Computed values

BaCl6CsPu [P-31c] by r²SCAN+U => other spins edge below the valence band top 1.97 eV, other spins edge above the conduction band bottom 1.67 eV
F5NaU [P21/c] by r²SCAN+U => other spins edge below the valence band top 3.87 eV, other spins edge above the conduction band bottom 0.59 eV
CrSnMoO6 [P42nm] by r²SCAN+U => other spins edge below the valence band top 0.82 eV, other spins edge above the conduction band bottom 0.83 eV
MnFe2Sb2(PO4)6 [R-3] by r²SCAN+U => other spins edge below the valence band top 0.24 eV, other spins edge above the conduction band bottom 1.30 eV
O8RbS2U [P63/mmc] by r²SCAN+U => other spins edge below the valence band top 3.36 eV, other spins edge above the conduction band bottom 0.49 eV
CrEuHO5 [P21/c] by r2SCAN => other spins edge below the valence band top 0.11 eV, other spins edge above the conduction band bottom 2.22 eV
F4H2Np [P2/m] by r²SCAN+rVV10 => other spins edge below the valence band top 2.75 eV, other spins edge above the conduction band bottom 1.04 eV
Cl6RbSnTi [C2] by r²SCAN+U+rVV10 => other spins edge below the valence band top 0.59 eV, other spins edge above the conduction band bottom 0.65 eV
Br2CEu2N2 [C2/m] by r2SCAN => other spins edge below the valence band top 3.37 eV, other spins edge above the conduction band bottom 0.42 eV
CrNa3Se6V2 [C2/m] by r2SCAN => other spins edge below the valence band top 0.30 eV, other spins edge above the conduction band bottom 1.11 eV
Br8PuRb3Tl3 [R-3m] by r²SCAN+U => other spins edge below the valence band top 3.69 eV, other spins edge above the conduction band bottom 0.01 eV
C18H20CuN6O10 [P-1] by r²SCAN+rVV10 => other spins edge below the valence band top 0.39 eV, other spins edge above the conduction band bottom 0.16 eV
C10H12F6FeN4O6S2 [P-1] by r²SCAN+rVV10 => other spins edge below the valence band top 1.52 eV, other spins edge above the conduction band bottom 2.09 eV
MnRhGeO6 [P42nm] by r²SCAN+U => other spins edge below the valence band top 0.30 eV, other spins edge above the conduction band bottom 1.07 eV
GdILi2O6 [R-3] by r2SCAN => other spins edge below the valence band top 0.11 eV, other spins edge above the conduction band bottom 0.21 eV
F6MgSnV [P-31c] by r²SCAN+U => other spins edge below the valence band top 2.45 eV, other spins edge above the conduction band bottom 0.14 eV
MgNpRbTe3 [Cmcm] by r²SCAN+rVV10 => other spins edge below the valence band top 1.05 eV, other spins edge above the conduction band bottom 0.45 eV
Ca6EuO(PO4)4 [R-3m] by r2SCAN => other spins edge below the valence band top 3.22 eV, other spins edge above the conduction band bottom 0.14 eV
C10H12Cl4MnN2 [P-1] by r²SCAN+rVV10 => other spins edge below the valence band top 1.41 eV, other spins edge above the conduction band bottom 0.00 eV
Fe5O24P6V [P1] by r²SCAN+U => other spins edge below the valence band top 0.41 eV, other spins edge above the conduction band bottom 0.21 eV
AgPuS3Sr [Cmcm] by r2SCAN => other spins edge below the valence band top 1.12 eV, other spins edge above the conduction band bottom 1.04 eV
Br8CrNa3Tl3 [C2/m] by r²SCAN+U+rVV10 => other spins edge below the valence band top 0.85 eV, other spins edge above the conduction band bottom 0.87 eV
CrLaO6W [P-31c] by r²SCAN+U => other spins edge below the valence band top 1.34 eV, other spins edge above the conduction band bottom 0.10 eV
GdK2Nb2O8Rb [P-3m1] by r2SCAN => other spins edge below the valence band top 0.00 eV, other spins edge above the conduction band bottom 0.21 eV